Calculations on the V_Ta× defect (next to 6 Se) in WTaSe₂Te₂ (P3m1, #156) (36-atom cell, μi = μi(pure element)) with HSE06 (remark: doubtful: it includes the strain energy of another functional's geometry) yield a ΔEf of 4.43 eV.

Calculations on InAu₃Sb₂(110) surface (I4/mmm, #139) (8.4 Å thick film) with vdW-DF (remark: doubtful: it includes the strain energy of another functional's geometry) yield a surface energy σ of 0.38 J m⁻².